Calculated properties

[LAK on r2SCAN geometries] amorphous InGaZnO₄ with a low mass density of 5.53 g cm⁻³, H atom (neighbours In at 1.84 Å (which has 5 O), In at 2.30 Å (5 O); nearest O at 2.63 and 2.67 Å) at interstitial H (charge -1; as H on metal; nearest metals In at 1.8 Å, In at 2.3 Å, Ga at 3.2 Å, Zn at 3.5 Å and Ga at 3.5 Å) (remark: such values missed their lab check, which had only other elements; a learned potential made the glass; usually not the lowest form at this charge): quadrupole coupling C_Q of ²H = 0.041 MHz, field-gradient asymmetry η = 0.38